Simulation summary

rhombohedral Cu1 F6 Pt1 in R3̄, vanadium substituting for Pt, 1 in 4 / DFT (r2SCAN) / substitution energy -8.38 eV
orthorhombic Ga1 La5 Ru2 in Fmmm, Y_La center (site 1 of 3), 1 in 20 / hybrid DFT (HSE06) / substitution energy -0.14 eV
rhombohedral Cl6 Li2 Os1 in R3̄, Al_Os center, 1 in 4 / OFR2 (remark: doubtful: it includes the strain energy of another functional's geometry) / substitution energy -4.49 eV
tetragonal Hf2 Si1 in I4/mcm, In_Si center, 1 in 8 / PET-OMat-S (machine-learned potential) / substitution energy 2.44 eV
wurtz-kesterite Li₂ZnGeSe₄, S_Se center (site 3 of 4), 1 in 16 / hybrid DFT (HSE06) / substitution energy -0.20 eV
Cr₂GaC MAX phase, Y_Cr center, 1 in 16 / BEEF-vdW (remark: doubtful: it includes the strain energy of another functional's geometry) / substitution energy 0.71 eV
HfS3 in P21/m, V substituting for Hf, 1 in 8 / rVV10 / substitution energy 2.54 eV
tetragonal As1 Ba1 F1 Mg1 in P4/nmm, Ge_As center, 1 in 8 / PET-OMat-S (machine-learned potential) / substitution energy 1.89 eV